Computed values

compound	space group	functional	remark	magnetization M [Bohr magnetons per atom]
Ag5Ca6Pt	No. 65	DFT-r2SCAN	-	0.00
Ba6IrO2	No. 12	DFT-r2SCAN	the magnetic order is undecided	0.06